Relaxed structures from a DFT study of the etch step *AsH + HCl(g) → Cl (on 1 Ga) + *AsH-H (HCl splitting its H-Cl bond) on GaAs(110), with one OH on each top Ga and one H on each top As

They can include metastable forms and reference structures, such as a clean host or a free molecule. Learned potentials proposed many of the starting structures, and made any amorphous part.

A slab (As30ClGa30H25O12), relaxed in r2SCAN+rVV10 with the first 42 atoms held:
98
Lattice="11.9803 0 0 0 11.2952 0 0 0 25" pbc="T T F"
H 0.693 4.458 6.005
H 4.683 4.457 6.003
H 8.671 4.458 6
H 0.688 10.106 6.002
H 4.677 10.106 6
H 8.676 10.107 6.001
O 3.862 4.509 6.504
O 7.853 4.507 6.505
O 11.853 4.505 6.507
O 3.858 10.156 6.505
O 7.857 10.155 6.505
O 11.848 10.156 6.504
H 2.028 2.266 6.864
H 6.022 2.264 6.863
H 10.014 2.266 6.864
H 2.027 7.912 6.863
H 6.022 7.912 6.863
H 10.016 7.911 6.863
Ga 0.007 5.607 7.942
Ga 4 5.609 7.94
Ga 7.993 5.608 7.941
Ga 0.006 11.257 7.94
Ga 3.999 11.257 7.94
Ga 7.994 11.256 7.94
As 2.003 1.36 8.065
As 5.997 1.359 8.065
As 9.991 1.36 8.066
As 2.004 7.007 8.065
As 5.997 7.007 8.065
As 9.991 7.006 8.065
Ga 1.995 2.848 10.015
Ga 5.989 2.847 10.014
Ga 9.982 2.848 10.015
As 0 4.254 9.992
As 3.993 4.253 9.988
As 7.986 4.253 9.988
Ga 1.995 8.495 10.015
Ga 5.989 8.495 10.014
Ga 9.983 8.493 10.014
As -0.001 9.901 9.988
As 3.993 9.901 9.988
As 7.987 9.9 9.988
As 1.999 1.397 11.997
As 5.998 1.404 11.994
As 9.985 1.395 11.973
Ga 3.986 5.666 11.97
Ga 7.99 5.661 11.977
Ga 11.964 5.689 11.97
As 1.996 7.083 12.002
As 5.991 7.053 11.981
As 9.974 7.095 11.995
Ga 0.004 11.286 11.995
Ga 4.011 11.282 12.028
Ga 7.988 11.275 12.015
Ga 9.973 2.826 13.938
Ga 1.942 2.901 13.907
Ga 5.975 2.857 13.946
As 3.966 4.229 13.931
As 7.989 4.236 13.946
As 11.928 4.294 13.949
Ga 6.035 8.41 14.007
Ga 1.999 8.469 14.023
Ga 9.983 8.548 13.966
As 4.029 9.838 14.048
As 0.033 9.913 14.017
As 7.968 9.911 14.048
As 9.873 1.352 15.853
As 5.977 6.812 15.913
As 1.975 6.933 15.938
As 9.951 7.062 15.889
Ga 11.876 0.003 16.037
As 6.034 1.502 15.974
Ga 3.941 5.48 16.007
Ga 8.056 5.544 16.006
Ga 11.897 5.624 16.023
As 1.621 1.77 16.058
Ga 4.624 10.831 16.2
Ga 7.894 11.063 16.267
O 6.208 9.941 16.745
H 2.929 1.576 16.763
H 1.013 2.859 16.913
H 10.004 2.289 17.026
H 5.768 2.428 17.133
H 9.912 7.938 17.111
H 5.947 7.606 17.183
H 2.006 7.815 17.156
O 3.949 4.295 17.384
O 8.465 4.516 17.449
O 11.88 4.557 17.494
O 11.675 10.247 17.503
H 6.282 9.698 17.677
O 8.618 10.22 17.7
H 10.976 4.441 17.815
H 9.564 10.369 17.836
H 7.703 4.165 17.919
Cl 3.264 10.334 17.854
H 3.261 4.471 18.034
H 0.513 10.132 17.997
